Computed values

* trigonal Hf2S6Sn in P-3m1, under 1.5 GPa pressure: rVV10 theoretical Eg^dir 1.569 eV